Computed values

Compound	System	Theory	Remark	Thermochemical threshold at 0 K [eV]
gas-phase ion-pair formation e⁻ + GeCl2(OtBu) → GeCl(OtBu)⁺ + Cl⁻ + e⁻	-	PBE0-D3(BJ)//ωB97X-D3(BJ)	not checked against measurements	7.55
gas-phase dissociative ionization e⁻ + ScHEt2 → ScEt2 + H⁺ + 2 e⁻	-	ωB97M-V//ωB97X-D3(BJ)	not checked against measurements	16.74
gas-phase ion-pair formation e⁻ + Hguan → CH3CHNHC(N(CH3)2)NCH(CH3)2⁺ + CH3⁻ + e⁻	parent molecule: N,N'-diisopropyl-N'',N''-dimethylguanidine	PBE0-D3(BJ)//ωB97X-D3(BJ)	not checked against measurements	8.96
gas-phase dissociative electron attachment e⁻ + ZrCpMe2 → ZrCpMe + CH3⁻	-	r²SCAN-D4//ωB97X-D3(BJ)	not checked against measurements	2.90
the gas-phase dissociative ionization e⁻ + C2H3Cl → CH2CCl + H⁺ + 2 e⁻	parent molecule: chloroethylene	PBE0-D3(BJ)//ωB97X-D3(BJ)	-	18.08
gas-phase dissociative electron attachment e⁻ + ZrCl2(OtBu) → ZrCl(OtBu) + Cl⁻	-	PBE0-D3(BJ)//ωB97X-D3(BJ)	not checked against measurements; a ground state's spin is unsure	1.82
reaction SiHFBr(g) + e⁻ → SiFBr(g) + H⁻(g)	-	r²SCAN-D4//ωB97X-D3(BJ)	not checked against measurements	1.43
the gas-phase dissociative electron attachment e⁻ + CoHCl → CoH⁻ + Cl	-	ωB97M-V//ωB97X-D3(BJ)	not checked against measurements; a ground state's spin is unsure	3.43
SiFCl2⁺ formation from gas-phase SiFCl2I (e⁻ + SiFCl2I → SiFCl2⁺ + I + 2e⁻)	-	ωB97M-V//ωB97X-D3(BJ)	not checked against measurements	11.23
the gas-phase dissociative electron attachment e⁻ + AlH(NiPr2) → AlH⁻ + NiPr2	-	ωB97M-V//ωB97X-D3(BJ)	not checked against measurements	2.19
dissociative electron capture by gaseous SiHFClI to give SiHFCl⁻ and atomic iodine	-	ωB97M-V//ωB97X-D3(BJ)	not checked against measurements	1.07
the gas-phase ion-pair formation e⁻ + BHMe → BH⁻ + CH3⁺ + e⁻	-	B2GP-PLYP-D3(BJ)//ωB97X-D3(BJ)	not checked against measurements	13.27
I⁺ fragment ion production via e⁻ + TaCl4I → TaCl4 + I⁺ + 2e⁻ in the gas phase	-	PBE0-D3(BJ)//ωB97X-D3(BJ)	not checked against measurements; includes a large, rough spin-orbit shift	12.58
reaction MoF5(g) + e⁻ → MoF4(g) + F⁻(g)	-	r²SCAN-D4//ωB97X-D3(BJ)	not checked against measurements	1.06
SiCl3⁻ formation from Zr(SiCl3)Cl3 by gas-phase DEA with loss of neutral ZrCl3	-	ωB97M-V//ωB97X-D3(BJ)	not checked against measurements	-0.57
electron-impact ion-pair formation from gas-phase Hf(GeH3)Cl3 yielding HfCl3⁺ and GeH3⁻	-	ωB97M-V//ωB97X-D3(BJ)	not checked against measurements	8.76